Computed values

formula  system  functional  remark  result
neutral loss of SiH3 on electron ionization of gaseous Co(SiH3)(CO)3 (products: Co(CO)3⁺ + SiH3 + 2 e⁻)  -  r2SCAN-D4//ωB97X-D3(BJ)  not checked against measurements; the double hybrid and the other functionals disagree  thermochemical reaction threshold ΔE(0 K) 10.12 eV
NH2/NH-terminated β-Si3N4(0001) (6.0 and 6.0 nm⁻², respectively)  etch step (*N)Si(OH)3 + HCOOH(g) → *NH + Si(OCHO)(OH)3(g) (HCOOH breaking the last Si-N back bond; once the site has reacted with 2 H2O), A = 1.50 nm² per surface cell  transition-state theory on RPBE//r2SCAN+rVV10  r2SCAN+rVV10 missed its lab check on barriers  base-10 logarithm of the forward rate per unoccupied site in s⁻¹, from the gas at 1 Torr, 250 °C -13.6; base-10 logarithm of the forward rate per unoccupied site in s⁻¹, from the gas at 1 Torr, 600 °C -8.1; log10 of the rate constant (s⁻¹) from the adsorbed state at 25 °C -17.8; log10 of the rate constant (s⁻¹) from the adsorbed state at 250 °C -5.0; log10 of the rate constant (s⁻¹) from the adsorbed state at 600 °C 1.9
α-cristobalite SiO2(101) surface with 4.9 single silanol groups per nm²  O atom (in BClHO; bonded to H and B; accepting an H bond from O, donating an H bond to O) of the adsorbed product of the step O-BCl2* + H2O → O-BCl(OH)* + HCl (earlier: BCl3 binds at O-H and loses Cl as HCl), at a coverage of 0.61/nm²  HSE06 ΔSCF on r2SCAN+rVV10 geometries  its lab check passed, but had no case like this; the product may have lower forms  oxygen 1s ionisation energy referred to the adsorbate-free surface's vacuum level after calibration against a single measured line 538.78 eV; O 1s binding energy shift relative to the substrate peak 0.83 eV
amorphous InGaZnO4 of low density (5.53 g/cm³)  O atom (bonded to 1 In and 2 Ga; 2.51 Å from the defect) at an O vacancy (charge +2; the missing O was bonded to 2 In and 2 Ga; nearest metals In at 2.3 Å, Ga at 2.5 Å, In at 2.6 Å, Ga at 3.0 Å and Ga at 3.3 Å)  r²SCAN  not checked against measurements; a learned potential made the glass; without the cell's charged background, about 0.2 eV higher per unit of positive charge; with the core hole its sign may differ  initial-state ΔBE(O 1s) vs. the O mean in the defect-free film 0.30 eV; initial-state O 1s core-level binding energy shift relative to the same atom in the defect-free structure 0.22 eV
amorphous In-Ga-Zn oxide (In:Ga:Zn = 3:1:2)  In atom (bonded to 6 O at 2.12 to 2.34 Å), defect-free, quenched sample 4  r2SCAN with semicore states  such values missed their lab check, which had only other elements; a learned potential made the glass  ¹¹⁵In quadrupolar coupling constant C_Q -172 MHz
sinoite (disilicon dinitride oxide)  v_Si, N↑ − N↓ equivalent to 1 μB at q = -1 and 0 μB at q = -2, higher-lying local minimum at q = -1  DD-r2SCAN  one charge is never the lowest (negative U)  E(-/2-) - E_VBM 3.18 eV; E_CBM - E(-/2-) 4.87 eV
monoclinic hafnium dioxide  nearest-neighbor Sn_Hf–H_i pair, charge 0, spin 1/2, about C1 symmetry, nucleus: O with 3 Hf at 2.12 to 2.22 Å and 1 Sn at 2.34 Å, 2.34 Å from the atom with the most spin  PBEsol on HSE06 geometries  this charge is never the stable one  ¹⁷O isotropic hyperfine coupling constant -39.6 MHz; uniaxial hyperfine constant b of the oxygen-17 nucleus (A∥ = a + 2b) -7.25 MHz; eQV_zz/h at the ¹⁷O nucleus -0.94 MHz; spin-up minus spin-down electron count in the atom's Voronoi cell 0.061 electrons
SiHCl3* on β-Ga2O3(010) fluorinated with 2.9 on-top and 8.7 bridging F per nm²  coverage 0.73 per nm², reacted: split into SiHFCl2 (with F from the surface, on Ga) and Cl (on Ga), 1 Si-Cl bond opened  HSE06-D3//r2SCAN+rVV10  not checked against measurements; the surface is metastable, as it has a lower form; other products may be lower  reactive adsorption energy from the gas (negative if exothermic) -1.60 eV